How well do first-principles methods describe CeRhSi3 (I4mm)?

Band gap. Calculations give 0.00 eV with r2SCAN meta-GGA. In the lab it is 0 eV (BaNiSn3 type, a metal, no gap).